Calculated properties

Within RPBE, Hf at the [1-10] Σ11 (332) symmetric tilt grain boundary in bcc Mo (one solute atom per 0.93 nm²) (remark: the same calculation in r2SCAN missed its lab check) is found to have a lowest segregation energy, referenced to a substitutional site in bulk Mo (negative values favour segregation) of -0.59 eV.